clean (0001) surface of ruthenium, surface Ru atom (bonded to 9 Ru, and to Cl of the adsorbate; level with the adsorbate-free surface's top heavy atom; one of 5 alike) beside the adsorbed product of the step SiH2Cl* → SiH2* + Cl* (earlier: SiH2Cl2 dissociates at its bond to Cl), surface coverage 0.99 nm⁻² | r²SCAN+rVV10 (remark: two H had left the Si atom beforehand, which the equation doesn't show; the product may have lower forms) | min. Ru-Ru bond distance: 2.57 Å | maximum bond distance r_max(Ru–Ru): 2.73 Å | Ru–Cl bond length to the adsorbate: 2.47 Å